Calculated properties

With HSE, we obtain for lead on the gallium site in beta-Ga2O3 in C2/m, monoclinic (ground-state structure at each charge state q) (remark: not checked against measurements) a P_min (q = +1, E_F at VBM), lowest principal value of the elastic dipole tensor P_ij (P > 0 for expansion) of 10.2 eV, a P_2 (principal elastic dipole components ordered P_1 ≤ P_2 ≤ P_3, positive = expansive), q = +1, E_F = E_VBM of 12.2 eV and a highest principal component of the elastic dipole tensor, P_max (charge state +1, Fermi level at the valence band maximum, positive for expansion of the host) of 14.1 eV.
Calculations on Si on Hf's site next to interstitial O in HfO2 in Pca21 (in its lowest form at each charge) with HSE (remark: not checked against measurements) yield an algebraically smallest eigenvalue of P_ij, the elastic dipole tensor, in the 0 charge state (positive if the crystal expands) of -1.2 eV, a middle principal value of the elastic dipole tensor P_ij at q = 0 (positive = expands the crystal) of 5.9 eV and a maximum eigenvalue of the elastic dipole tensor P_ij for q = 0 (positive = expansive) of 15.2 eV.
With DD-r2SCAN, we obtain for interstitial Ag in wurtzite GaN in P63mc (in its lowest form at each charge) (remark: not checked against measurements) a P_min (q = +1, E_F at VBM), lowest principal value of the elastic dipole tensor P_ij (P > 0 for expansion) of 22.7 eV, a P_2 (principal elastic dipole components ordered P_1 ≤ P_2 ≤ P_3, positive = expansive), q = +1, E_F = E_VBM of 24.3 eV and a highest principal component of the elastic dipole tensor, P_max (charge state +1, Fermi level at the valence band maximum, positive for expansion of the host) of 27.8 eV.
Calculations on aluminum on the yttrium site in cubic Y2O3 in Ia-3, cubic (ground-state structure at each charge state q) with DD-r2SCAN (remark: the supercell may bias an open shell's anisotropy; not checked against measurements) yield a P_min (q = +1, E_F at VBM), lowest principal value of the elastic dipole tensor P_ij (P > 0 for expansion) of -13.2 eV, a P_2 (principal elastic dipole components ordered P_1 ≤ P_2 ≤ P_3, positive = expansive), q = +1, E_F = E_VBM of -12.1 eV and a highest principal component of the elastic dipole tensor, P_max (charge state +1, Fermi level at the valence band maximum, positive for expansion of the host) of -8.8 eV.